crystal & symmetry & method & result \\
\hline
triclinic AcB2O4I & P-1, No. 2 & r2SCAN & average Bader charge of Ac 2.33 e; average Bader charge of B 2.42 e; average Bader charge of O -1.62 e; average Bader charge of I -0.69 e \\
monoclinic CsNaNpTe3 & P2_1/m, No. 11 & r2SCAN+rVV10 & average Bader charge of Cs 0.79 e; average Bader charge of Na 0.80 e; average Bader charge of Np 1.71 e; average Bader charge of Te -1.10 e \\
tetragonal La2CuAuAl6 & P4mm, No. 99 & r2SCAN & average Bader charge of La 1.41 e; average Bader charge of Cu -2.20 e; average Bader charge of Au -3.07 e; average Bader charge of Al 0.41 e \\
Y2Ir4ZnGa3 & P-4m2 & r2SCAN & average Bader charge of Y 1.88 e; average Bader charge of Ir -1.34 e; average Bader charge of Zn 0.32 e; average Bader charge of Ga 0.43 e \\